DFT results

At the r²SCAN on r²SCAN+rVV10 geometries level, intact adsorbed SiMe3Cl on Ru(0001) with one hcp-bound O atom per four top-layer Ru atoms (2×2 periodicity) (adsorbed at a surface density of 0.99 × 10¹⁴ per cm²) (remark: at best metastable, as a reacted form is lower) shows a surface work function in the presence of the adsorbate of 4.04 eV.